First-principles data

the InAs/GaP0.0625Sb0.9375 heterojunction (substrate: InAs(001)) was studied in HSE06 + spin-orbit coupling, where its conduction-band offset (GaP0.0625Sb0.9375 minus InAs) equals 0.829 eV, its valence-band offset (InAs minus GaP0.0625Sb0.9375) equals -0.550 eV, its calculated energy gap of InAs equals 0.300 eV and its calculated energy gap of GaP0.0625Sb0.9375 equals 0.579 eV.
the InAs0.5P0.25Sb0.25/In0.8125Al0.1875P0.5625Sb0.4375 heterojunction (substrate: InAs(001)) was studied in HSE06 + spin-orbit coupling, where its conduction-band offset (In0.8125Al0.1875P0.5625Sb0.4375 minus InAs0.5P0.25Sb0.25) equals 0.544 eV, its valence-band offset (InAs0.5P0.25Sb0.25 minus In0.8125Al0.1875P0.5625Sb0.4375) equals 0.097 eV, its calculated energy gap of InAs0.5P0.25Sb0.25 equals 0.223 eV and its calculated energy gap of In0.8125Al0.1875P0.5625Sb0.4375 equals 0.864 eV.
In0.5Ga0.5As/Al0.5625Ga0.4375As0.625Sb0.375 on In0.5Ga0.5As(001) was studied in HSE06 + spin-orbit coupling, where its conduction-band offset (Al0.5625Ga0.4375As0.625Sb0.375 minus In0.5Ga0.5As) equals 0.893 eV, its valence-band offset (In0.5Ga0.5As minus Al0.5625Ga0.4375As0.625Sb0.375) equals -0.112 eV, its calculated energy gap of In0.5Ga0.5As equals 0.681 eV and its calculated energy gap of Al0.5625Ga0.4375As0.625Sb0.375 equals 1.461 eV.
the β-Al0.75In0.5Ga0.75O3/β-Al0.25Ga1.75O3 heterojunction (substrate: β-Ga2O3(010)) was studied in a dielectric-dependent hybrid + spin-orbit coupling, where its conduction-band offset (β-Al0.25Ga1.75O3 minus β-Al0.75In0.5Ga0.75O3) equals 0.264 eV, its calculated energy gap of β-Al0.75In0.5Ga0.75O3 equals 4.960 eV and its calculated energy gap of β-Al0.25Ga1.75O3 equals 5.240 eV.